Within rVV10, GaB2N2P (#8) is found to have a density of 3.016 g/cm³, a mean distance to the nearest neighbour of 1.615 Å, a lattice constant a of 5.232 Å, a lattice constant b of 7.163 Å, a lattice constant c of 5.034 Å and a β of the conventional cell of 118.7 °.